{"compound": "a free-standing (201) film of 8 cation layers cut from antipolar orthorhombic (Pbca) HfO2", "system": "indexed on a 10.0 × 5.2 × 5.0 Å cell, with 6 H2O taken up on each face per 74 Å² cell", "method": "r2SCAN on r2SCAN+rVV10 geometries", "remark": "the same calculation in r2SCAN+rVV10 missed its lab check", "surface energy per unit area (mean of both faces, relative to the crystal and free H2O at 0 K) [J/m²]": -0.1, "average adsorption energy E_ads per H2O molecule, referenced to the clean slab (negative if favourable) [eV]": -1.432}